First-principles data

LaB7C in #187 by HSE12 (remark: doubtful: it includes the strain energy of another functional's geometry) -> LaC8–LaB8 mixing energy (P6/mmm endmembers as reference) -80.93 meV per atom
LaB4C4 in #187 by HSE06 (remark: doubtful: the cell and its end members may not have kept one structure) -> LaC8–LaB8 mixing energy (P6/mmm endmembers as reference) -390.3 meV per atom